Within DFT-PBEsol, Li substituting for Ga (site 2 of 3) in La2Zn3Ga4Sn in C222 (1 in 12) is found to have a density of electronic states g(E) within roughly 0.4 eV on either side of the Fermi level of 0.326 states/eV per atom.